formula  space group  method  density of states within about 0.4 eV of the Fermi level [states/eV per atom]
TiO  Fm-3m  LAK  0.690